Formula, Space group, Theory, Result
NiGaCrO4, "Imma, #74", r²SCAN+U, mean Bader basin volume V_Bader of Ni 8.3 Å^3; mean Bader basin volume V_Bader of Ga 8.8 Å^3; mean Bader basin volume V_Bader of Cr 7.5 Å^3; mean Bader basin volume V_Bader of O 11.5 Å^3
Cs3UCl6, "P2_1/c, #14", r²SCAN+U, mean Bader basin volume V_Bader of Cs 40.3 Å^3; mean Bader basin volume V_Bader of U 21.8 Å^3; mean Bader basin volume V_Bader of Cl 38.3 Å^3
BaAu2BiP, "P2_1/m, #11", r²SCAN+rVV10, mean Bader basin volume V_Bader of Ba 26.3 Å^3; mean Bader basin volume V_Bader of Au 25.5 Å^3; mean Bader basin volume V_Bader of Bi 31.6 Å^3; mean Bader basin volume V_Bader of P 20.6 Å^3
Ba3Cu2As4, C2/m, r²SCAN+rVV10, mean Bader basin volume V_Bader of Ba 27.3 Å^3; mean Bader basin volume V_Bader of Cu 17.9 Å^3; mean Bader basin volume V_Bader of As 29.6 Å^3
Y2Co4AlGe3, "P-4m2, #115", r2SCAN meta-GGA, mean Bader basin volume V_Bader of Y 14.8 Å^3; mean Bader basin volume V_Bader of Co 16.2 Å^3; mean Bader basin volume V_Bader of Al 8.1 Å^3; mean Bader basin volume V_Bader of Ge 18.4 Å^3
NiGaCr4Se8, "F-43m, #216", r2SCAN meta-GGA, mean Bader basin volume V_Bader of Ni 14.8 Å^3; mean Bader basin volume V_Bader of Ga 15.0 Å^3; mean Bader basin volume V_Bader of Cr 10.7 Å^3; mean Bader basin volume V_Bader of Se 26.6 Å^3
Ba3CeCrS6, R-3c, r²SCAN+rVV10, mean Bader basin volume V_Bader of Ba 26.1 Å^3; mean Bader basin volume V_Bader of Ce 21.1 Å^3; mean Bader basin volume V_Bader of Cr 10.1 Å^3; mean Bader basin volume V_Bader of S 29.4 Å^3
SrPtP, "P-6m2, #187", r2SCAN meta-GGA, mean Bader basin volume V_Bader of Sr 18.2 Å^3; mean Bader basin volume V_Bader of Pt 26.1 Å^3; mean Bader basin volume V_Bader of P 21.8 Å^3
Zr6VBi2, "P-62m, #189", r2SCAN meta-GGA, mean Bader basin volume V_Bader of Zr 19.4 Å^3; mean Bader basin volume V_Bader of V 23.2 Å^3; mean Bader basin volume V_Bader of Bi 33.1 Å^3
YPdZn, "P-62m, #189", r2SCAN meta-GGA, mean Bader basin volume V_Bader of Y 15.6 Å^3; mean Bader basin volume V_Bader of Pd 24.9 Å^3; mean Bader basin volume V_Bader of Zn 18.1 Å^3
Sc7Sn, "Fm-3m, #225", r2SCAN meta-GGA, mean Bader basin volume V_Bader of Sc 19.7 Å^3; mean Bader basin volume V_Bader of Sn 42.5 Å^3
CoMnS4, "P2_1/c, #14", r2SCAN meta-GGA, mean Bader basin volume V_Bader of Co 9.6 Å^3; mean Bader basin volume V_Bader of Mn 9.1 Å^3; mean Bader basin volume V_Bader of S 16.7 Å^3
Mg4Pd5Bi, "P4/mmm, #123", r2SCAN meta-GGA, mean Bader basin volume V_Bader of Mg 5.6 Å^3; mean Bader basin volume V_Bader of Pd 24.6 Å^3; mean Bader basin volume V_Bader of Bi 22.7 Å^3
thallium calcium chloride (TlCaCl3), "Cmcm, #63", r²SCAN+rVV10, mean Bader basin volume V_Bader of Tl 29.7 Å^3; mean Bader basin volume V_Bader of Ca 13.0 Å^3; mean Bader basin volume V_Bader of Cl 31.7 Å^3
CaMn2ZrO6, "R3, #146", r²SCAN+U, mean Bader basin volume V_Bader of Ca 11.6 Å^3; mean Bader basin volume V_Bader of Mn 8.1 Å^3; mean Bader basin volume V_Bader of Zr 10.6 Å^3; mean Bader basin volume V_Bader of O 13.0 Å^3
Mg14CoGa, "Amm2, #38", r2SCAN meta-GGA, mean Bader basin volume V_Bader of Mg 13.5 Å^3; mean Bader basin volume V_Bader of Co 50.0 Å^3; mean Bader basin volume V_Bader of Ga 43.9 Å^3